## YCoRuGe2 (space group I-4m2), As substituting for Ge, 10% As
r2SCAN+SOC results
DOS within ~0.4 eV of E_F: 0.434 states/eV per atom

## Ta2Si (space group I4/mcm), Al substituting for Ta, 1 in 16
r2SCAN results
DOS within ~0.4 eV of E_F: 0.511 states/eV per atom

## alpha-Sr2CrO4 (space group I4/mmm)
LDA results
DOS within ~0.4 eV of E_F: 0.353 states/eV per atom
spin polarization ratio near the Fermi energy: 85.00 %
maximum spin magnetic moment on a single atom: 1.649 μ_B

## Hf6NiGa2 (space group P-62m)
PBEsol results
DOS within ~0.4 eV of E_F: 0.954 states/eV per atom
modulus of rigidity (Hill average): 66.73 GPa
Hill-averaged Young's modulus: 171.1 GPa
elastic stiffness c11: 217.0 GPa
elastic stiffness c12: 86.64 GPa
elastic stiffness c13: 93.11 GPa

## NbHf4CN4 (space group R3m, #160), neutral Hf monovacancy (VHf) (site 2 of 4), simulation box of 30 atoms
r2SCAN+SOC results
DOS within ~0.4 eV of E_F: 0.189 states/eV per atom

## RuBa2LiO6 (space group Fm-3m, #225), Li-site Ag (AgLi), 1-in-4 replacement
PBEsol results
DOS within ~0.4 eV of E_F: 0.567 states/eV per atom
spin polarization ratio near the Fermi energy: 13.74 %
net spin magnetisation per cell: 1.871 μ_B
maximum spin magnetic moment on a single atom: 0.405 μ_B

## Ga6PdBa (space group P4/mmm, #123), Pd-site In (InPd), 1-in-4 replacement
r2SCAN-L results
DOS within ~0.4 eV of E_F: 0.312 states/eV per atom

## SnIn4Zn3Ba2 (space group P-4m2, #115), neutral Zn antisite on the In site (ZnIn) (site 2 of 3), simulation box of 30 atoms
r2SCAN+SOC results
DOS within ~0.4 eV of E_F: 0.364 states/eV per atom

## Sn2AsTe (space group P-3m1, #164), neutral Sn monovacancy (VSn) (next to 6 As), simulation box of 36 atoms
BEEF-vdW results
DOS within ~0.4 eV of E_F: 0.456 states/eV per atom

## Ti3Cu4In (space group P4/mmm), neutral In vacancy, 32-atom cell
r2SCAN results
DOS within ~0.4 eV of E_F: 0.718 states/eV per atom
spin polarization ratio near the Fermi energy: 13.85 %
net spin magnetisation per cell: 9.544 μ_B
maximum spin magnetic moment on a single atom: 1.001 μ_B

## InAu6Ag2Sb (space group C2, #5)
PBEsol results
DOS within ~0.4 eV of E_F: 0.276 states/eV per atom
ω_max(Γ) of the simulation cell: 148.1 cm-1
ΔE_mix vs. C2/c AgAu3Sb and C2/c AgAu3In: -5.081 meV atom⁻¹

## tetragonal spinel Rh2NiO4, O-site N (NO), 1-in-16 replacement
PBEsol results
DOS within ~0.4 eV of E_F: 0.658 states/eV per atom
spin polarization ratio near the Fermi energy: -45.07 %
net spin magnetisation per cell: 8.535 μ_B
maximum spin magnetic moment on a single atom: 1.313 μ_B

## Pb3Sn2HgTe6 (space group Pm), Sb substituting for Te (next to 5 Pb and 1 Sn), 1 in 12
LDA results
remark: doubtful: the cells may differ in a second way, such as a distortion that only some of them made, so their differences needn't come from the stated change
DOS within ~0.4 eV of E_F: 0.347 states/eV per atom

## Sc8As3Te4S (space group R-3m), neutral As vacancy, 32-atom cell
PBEsol results
DOS within ~0.4 eV of E_F: 0.522 states/eV per atom

## ZnPt2Sc (space group P4/mmm, #123), neutral Zn antisite on the Pt site (ZnPt), simulation box of 32 atoms
v2-sregTM results
DOS within ~0.4 eV of E_F: 0.302 states/eV per atom

## Nb6Si3S3TeSe2 (space group P31m)
r2SCAN+D3(BJ) results
DOS within ~0.4 eV of E_F: 0.386 states/eV per atom
ΔE_mix vs. P3m1 Nb2SiSTe and P3m1 Nb2SiSSe: 0.606 meV atom⁻¹